r2SCAN meta-GGA predicts that the Mg4YAg (001) surface in Pmma (film 7.6 angstroms in thickness) has a surface energy of 1.0 J/m2. DFT (PBEsol) gives the (001) surface of ScPd4As2 in P42/mnm (8.0 Å film) a surface energy of 1.4 J/m2. r2SCAN meta-GGA predicts that the Y6Rh5Pd (010) surface in Cmmm (film 7.2 angstroms in thickness) has a surface energy of 1.4 J/m2. rev-vdW-DF2 gives the PdZn5 (110) surface in Amm2 (film 4.6 angstroms in thickness) (remark: doubtful: it includes the strain energy of another functional's geometry) a surface energy of 0.9 J/m2. r²SCAN+rVV10 predicts that the (110) surface of CaY2Ru in P4/mmm (4.8 Å film) has a surface energy of 1.0 J/m2. DFT (PBEsol) predicts that the Mn2ZnC (10-10) surface in P63/mmc (film 12.2 angstroms in thickness) has a surface energy of 2.6 J/m2. PET-OMAD-S (machine-learned potential) gives the ZnMoO4 (010) surface in P21/c (film 10.2 angstroms in thickness) a surface energy of 0.3 J/m2. HSE06 hybrid DFT predicts that the Zr2CoGe (100) surface in P21/m (film 10.1 angstroms in thickness) (remark: doubtful: it includes the strain energy of another functional's geometry) has a surface energy of 1.5 J/m2. r2SCAN meta-GGA predicts that the Hf5Ru4In (110) surface in P4/mmm (film 9.0 angstroms in thickness) has a surface energy of 2.1 J/m2. PET-OMat-S (machine-learned potential) gives the (10-10) surface of Co2AuCuSn4 in P-3m1 (10.5 Å film) a surface energy of 0.9 J/m2. PET-OMat-S (machine-learned potential) predicts that the CoPt2O6 (10-10) surface in P-31m (film 13.2 angstroms in thickness) has a surface energy of 2.2 J/m2. r2SCAN meta-GGA gives the ScNiGa2 (001) surface in Cmcm (film 9.6 angstroms in thickness) a surface energy of 1.9 J/m2. r2SCAN meta-GGA predicts that the (110) surface of MoMnIrSi in F-43m (8.4 Å film) (remark: doubtful) has a surface energy of 2.3 J/m2. r²SCAN+SOC gives the PdAu4Ag3 (100) surface in I4/mmm (film 10.1 angstroms in thickness) (remark: doubtful: it includes the strain energy of another functional's geometry) a surface energy of 1.2 J/m2. vdW-DF-cx gives the (0001) surface of Ba3RhC3N3 in P63/m (5.7 Å film) (remark: doubtful: it includes the strain energy of another functional's geometry) a surface energy of 0.7 J/m2. DFT (PBEsol) gives the B19 MoRh (001) surface in Pmma (film 14.3 angstroms in thickness) a surface energy of 2.5 J/m2.